DFT results

At the r²SCAN on HSE06 geometries level, a Pt dopant on a Ga site in wurtzite gallium nitride (space group P63mc) (charge +2, spin 1/2, about Cs symmetry, nucleus: Ga with 4 N at 1.92 to 1.97 Å, 3.29 Å from the atom with the most spin, mean of 2 alike) (remark: rough, as it's sensitive to the k-mesh; the isotropic part lacks core polarization; in a test radical the isotropic part was over 25% off the all-electron value) shows an A_iso(⁶⁹Ga) of -9.88 MHz and an axial hyperfine coupling constant b of ⁶⁹Ga (with A∥ = a + 2b) of 4.15 MHz. According to DD-PBE0 on HSE06 geometries, a Ti dopant on a Ga site paired with a C dopant on an O site in β-gallium oxide (charge 0, spin 1/2, on the Ga site with 6 O at a mean 2.00 Å and the O site with 3 Ga at a mean 1.87 Å, about Cs symmetry, nucleus: Ga with 4 O at 1.83 to 1.87 Å, 3.32 Å from the atom with the most spin, mean of 2 alike) (remark: this charge is never the stable one; the isotropic part lacks core polarization) has an A_iso(⁶⁹Ga) of -7.60 MHz and an axial hyperfine coupling constant b of ⁶⁹Ga (with A∥ = a + 2b) of 0.29 MHz. According to DD-PBE0 on HSE06 geometries, W in an interstitial position in cubic gallium arsenide (charge +1, spin 1/2, about C3v symmetry, nucleus: Ga with 4 As at 2.37 to 2.48 Å and 1 W at 2.74 Å, 2.74 Å from the atom with the most spin) (remark: the isotropic part lacks core polarization) has an A_iso(⁶⁹Ga) of -92.8 MHz and an axial hyperfine coupling constant b of ⁶⁹Ga (with A∥ = a + 2b) of 2.55 MHz.